SiHBr2 adsorbed on Si-terminated Mo3Si(110) by optB88-vdW//rev-vdW-DF2 (remark: the same calculation in rev-vdW-DF2 missed its lab check) -> energy of formation from HBr(g), SiH4(g) and H2(g) -3.05 eV
amorphous In-Ga oxide (In:Ga = 1:1), O atom (neighbours In at 2.09 Å (which has 5 O), In at 2.09 Å (5 O), In at 2.15 Å (6 O); 2.42 Å from the defect) at an O vacancy (charge +2; the missing O was bonded to 3 In and 1 Ga; nearest metals Ga at 2.0 Å, In at 2.3 Å, In at 2.5 Å, In at 2.7 Å and In at 3.3 Å), 1 eV broadening, energy scale calibrated to ZnO's measured peak by LAK with a full core hole on r²SCAN geometries (remark: such values missed their lab check; a learned potential made the glass) -> O K-edge XANES onset energy at σ = 0.25 Mb 530.93 eV, spectral centroid Ec of the oxygen K-edge absorption in the range 528 to 548 eV 538.03 eV, energy position of peak 1 of 3 in the O K-edge X-ray absorption near-edge structure 532.0 eV, O K-edge photoabsorption peak location (no. 2 of 3) 533.7 eV, O K-edge photoabsorption peak location (no. 3 of 3) 539.5 eV
gaseous ScOBr, name: bromooxoscandium by ωB97X-D3(BJ) -> Hirshfeld atomic charge of Sc 0.86 e, Hirshfeld atomic charge of O -0.55 e, Hirshfeld atomic charge of Br -0.32 e
isolated W adatom on Ir(100) by r²SCAN+rVV10 (remark: this method missed its lab check on metal adatoms) -> E_ads (vs. isolated atom, negative = bound) -7.961 eV